Calculated properties

* ordered Na0.5Li0.5SbSe2 in Pmm2, uniaxial strain ε = +2% along [001]: DFT-PBE volume per atom 26 Å3/atom
* WS3 in Pm-3m: DFT (r2SCAN) volume per atom 25 Å3/atom
* ordered InP0.5Sb0.5 in P3m1, (0001) biaxial strain, ε = +1%: DFT (LDA) volume per atom 29 Å3/atom
* ordered Mg0.5Hg1.5GeSe4 in C2, (001) biaxial strain, ε = -0.8%: DFT-PBE volume per atom 28 Å3/atom
* Ti4Co7Ge3Si3 in R3m, (0001) biaxial strain, ε = -3%: DFT-PBEsol volume per atom 12 Å3/atom
* Mg2TiGeO6 in R3, +1% biaxial strain in the (0001) plane: DFT-PBEsol volume per atom 10 Å3/atom
* ordered Hf0.6Ti0.4N in R-3m, (0001) biaxial strain, ε = -0.8%: DFT-PBE volume per atom 11 Å3/atom
* ordered AlP0.5As0.5 in R3m: DFT (r2SCAN) volume per atom 22 Å3/atom
* Sc2CuSiN4 in P-6m2: DFT-PBE volume per atom 12 Å3/atom
* MnPO4 in Cmcm, (001) biaxial strain, ε = -2%: SevenNet-0 (machine-learned potential) volume per atom 11 Å3/atom
* In3Ge2 in R-3m: optB88-vdW volume per atom 25 Å3/atom
* Co2NiCu2 in Immm: EAM (force field) volume per atom 11 Å3/atom